First-principles data

ThSi2-type yttrium disilicide (I41/amd) by r2SCAN meta-GGA (remark: another defect is cheaper) -> energy of the cheapest swap of two unlike atoms 4.33 eV
Fe3 Ni8 (C2/m) by r2SCAN meta-GGA -> energy of the cheapest swap of two unlike atoms 0.15 eV
Ba1 K1 Nb1 S4 (Pnma) by r²SCAN+rVV10 -> energy of the cheapest swap of two unlike atoms 0.26 eV
Al1 Co4 Fe3 (P4/mmm) by r2SCAN meta-GGA -> energy of the cheapest swap of two unlike atoms -0.06 eV
Mn1 Ni5 (Cmmm) by r2SCAN meta-GGA -> energy of the cheapest swap of two unlike atoms 0.54 eV
Sr2Ni9Sn (Cmmm) by r2SCAN meta-GGA -> energy of the cheapest swap of two unlike atoms 0.08 eV
Ir1 Mn1 Y1 (Imma) by r2SCAN meta-GGA -> energy of the cheapest swap of two unlike atoms 0.62 eV
Ho4 Os1 Te1 (P21/m), elements: metals by r²SCAN+rVV10 -> energy of the cheapest swap of two unlike atoms 1.60 eV
Ag1 Te2 Y1 (P-421m) by r2SCAN meta-GGA -> energy of the cheapest swap of two unlike atoms 1.00 eV
N1 Si1 Ti2 (P63/mmc) by r2SCAN meta-GGA -> energy of the cheapest swap of two unlike atoms 3.86 eV
As1 Ca1 P2 (P-1), elements: metals by r2SCAN meta-GGA -> energy of the cheapest swap of two unlike atoms 2.11 eV
ScZr2Sb (I-4), elements: metals by r2SCAN meta-GGA -> energy of the cheapest swap of two unlike atoms 0.08 eV
ordered Rb0.75Na0.25Pb (Cmcm) by r²SCAN+rVV10 -> energy of the cheapest swap of two unlike atoms 1.01 eV
Mg1 Ni2 Y2 (P4/mbm) by r2SCAN meta-GGA -> energy of the cheapest swap of two unlike atoms 1.09 eV
PaSc3 (P-6m2) by r2SCAN meta-GGA -> energy of the cheapest swap of two unlike atoms 0.81 eV
Ti3Mo2Si3 (Amm2) by r2SCAN meta-GGA -> energy of the cheapest swap of two unlike atoms -0.44 eV